Calculated properties

According to GGA-PBEsol, Cr2MnNi2Pt3 [Cmmm, No. 65] (remark: not the ground state) has an E_f of -0.08 eV per atom. At the r2SCAN+D3(BJ) level, ordered GaTe0.375Se0.375S0.25 [Pm, No. 6] (remark: doubtful: it includes the strain energy of another functional's geometry) shows an E_f of -0.59 eV per atom. According to r²SCAN, HfSi4Ta [F222, No. 22] (remark: doubtful: it includes the strain energy of another functional's geometry) has an E_f of -0.45 eV per atom. At the PW91 level, Ni2In-type calcium hydride (remark: doubtful: it includes the strain energy of another functional's geometry) shows an E_f of -0.54 eV per atom. In experiments on CaH2 (Pnma), the formation enthalpy is -186.2 kJ/mol (298 K). At the GGA-PBE level, ZnOsAs2 [R3m] (remark: doubtful: it includes the strain energy of another functional's geometry) shows an E_f of 0.36 eV per atom. According to GGA-PBE, Zn4SSeTe2 [P3m1] has an E_f of -0.55 eV per atom. At the DFT-LDA level, ordered ZnSe0.25Te0.75 [Pmm2, No. 25] shows an E_f of -0.48 eV per atom. At the rev-vdW-DF2 level, MgGe3O4 [I4mm] shows an E_f of -1.53 eV per atom.